First-principles data

r²SCAN gives an O atom (bonded to 1 In, 1 Ga and 1 Zn at 1.83 to 2.16 Å) in low-density a-InGaZnO4 model with ρ = 5.24 g·cm⁻³ (non-defective cell, melt-quench realization 6) (remark: such values missed their lab check; a learned potential made the glass) a quadrupole coupling C_Q of ¹⁷O of 5.05 MHz and a field-gradient asymmetry η of 0.46.